According to DFT (PBEsol), rhombohedral Cs2TiCl3Br3 (R3m, no. 160) (at 4.5 GPa) has a unit-cell edge length a of 6.918 Å, a lattice constant c of 16.85 Å, a crystallographic density Dx of 4.706 g/cc, a mean nearest-neighbor separation of 2.619 Å, a shortest center-to-vertex distance in the Br coordination polyhedron of 2.482 Å and a longest Br bond length in the first coordination shell of 2.482 Å. At the r2SCAN meta-GGA level, orthorhombic WTiSi2 (Pmc21, no. 26) (ε_[010] = +1.5%, uniaxial) shows a unit-cell edge length a of 3.876 Å, a b-axis lattice constant of 4.902 Å, a lattice constant c of 6.055 Å, a crystallographic density Dx of 8.311 g/cc, a mean nearest-neighbor separation of 2.492 Å and a shortest center-to-vertex distance in the W coordination polyhedron of 2.541 Å. According to DFT (PBEsol), tetragonal PdAgCu2 (P4/mmm, no. 123) ((001) plane strained biaxially by +1.5%) has a unit-cell edge length a of 3.993 Å, a lattice constant c of 3.397 Å, a crystallographic density Dx of 10.47 g/cc, a mean nearest-neighbor separation of 2.621 Å, a shortest center-to-vertex distance in the Cu coordination polyhedron of 2.621 Å and a longest Cu bond length in the first coordination shell of 2.823 Å. According to r2SCAN meta-GGA, ZrGeSi2O8 (P3) (at 4 GPa) has a unit-cell edge length a of 4.995 Å, a lattice constant c of 9.258 Å, a crystallographic density Dx of 2.889 g/cc, a mean nearest-neighbor separation of 1.645 Å, a shortest center-to-vertex distance in the Zr coordination polyhedron of 1.945 Å and a longest Zr bond length in the first coordination shell of 1.945 Å. According to DFT (PBE), rhombohedral Ni3Cu3Sn2 (R-3m, no. 166) (at 10 GPa) has a unit-cell edge length a of 4.184 Å, a lattice constant c of 20.51 Å, a crystallographic density Dx of 9.678 g/cc, a mean nearest-neighbor separation of 2.513 Å, a shortest center-to-vertex distance in the Cu coordination polyhedron of 2.475 Å and a longest Cu bond length in the first coordination shell of 2.934 Å. At the r2SCAN meta-GGA level, Ga6AsSb5 (Cm) shows a unit-cell edge length a of 18.61 Å, a b-axis lattice constant of 4.291 Å, a lattice constant c of 8.582 Å, a crystallographic density Dx of 5.488 g/cc, a mean nearest-neighbor separation of 2.589 Å and a lattice angle β of the conventional cell of 103.3 °. According to r²SCAN+rVV10, brucite MgH2O2 has a unit-cell edge length a of 3.122 Å, a lattice constant c of 4.582 Å, a crystallographic density Dx of 2.503 g/cc and a mean nearest-neighbor separation of 1.188 Å. When it is measured, a = 3.147, c = 4.769 Å (brucite, 299 K, X-ray diffraction) and the density is 2.4 g/cm³ (brucite). According to DFT (PBE), LaNbO4 (I41/a) has a unit-cell edge length a of 5.432 Å, a lattice constant c of 11.74 Å, a crystallographic density Dx of 5.671 g/cc, a mean nearest-neighbor separation of 1.983 Å, a shortest center-to-vertex distance in the Nb coordination polyhedron of 1.875 Å and a longest Nb bond length in the first coordination shell of 1.875 Å. In experiments on LaNbO4 (monoclinic, C2/c), the density is 5.906 g/cm³ (powder, X-ray density, XRD unit cell).